## S3 W1 in Pm-3m
rVV10 results
remark: doubtful: it includes the strain energy of another functional's geometry
energy of formation: -0.10 eV/atom

## HfNbN2 in P-6m2
DFT-PBE results
energy of formation: -1.36 eV/atom

## L10 FeNi in P4/mmm
DFT-r2SCAN results
remark: doubtful: it includes the strain energy of another functional's geometry
energy of formation: -0.09 eV/atom

## InGa3Te4 in P3m1
optB88-vdW results
remark: doubtful: it includes the strain energy of another functional's geometry
energy of formation: -0.34 eV/atom